We ran HSE06 hybrid DFT on CoTeMoO6 [P21212] (remark: not the ground state; doubtful) and found that its effective mass of electrons is 1.41 m₀.
We ran r2SCAN meta-GGA on the Ti5CN4(110) surface [I4/mmm] (4.2 Å slab) and found that its surface energy σ is 1.6 J m⁻².
When FrTl2Cl3 [I4/mmm] is calculated with N12-SX, the theoretical E_g is 4.2 eV.
When MnCo2Al3 [P4/mmm] is calculated with r2SCAN meta-GGA (remark: doubtful), the bulk modulus is 125 GPa.
We ran HSE12s on the ordered Rb0.5Li0.5Br(001) surface [Immm] (7.7 Å slab) and found that its E_vac − E_CBM is 2.1 eV.
We ran rMS-RPBEl on Ca2RuIrO6 [C2/m] and found that its mean density of states in a window of roughly ±0.4 eV centred on E_F is 0.441 states/eV per atom, its spin polarisation of the electronic states near the Fermi level is -10.84 % and its largest single-site spin moment (m_max) is 1.261 Bohr magnetons.
We ran DFT (PBEsol) on LaCuZnGa2 [I-4m2] and found that its mean density of states in a window of roughly ±0.2 eV centred on E_F is 0.400 states/eV per atom, its isotropic shear modulus μ (Hill approximation) is 46.46 GPa, its VRH-averaged elastic modulus E is 118.9 GPa, its C11 is 164.6 GPa, its C12 is 40.25 GPa and its C13 is 67.18 GPa.
When Nb substituting for Cu in Cu3AsS4 [P-43m] (1/12 substitution) is calculated with r2SCAN meta-GGA (remark: doubtful: the average over energy may be far from the value at the Fermi level itself, and can even change the other way), the mean density of states in a window of roughly ±0.4 eV centred on E_F is 0.313 states/eV per atom.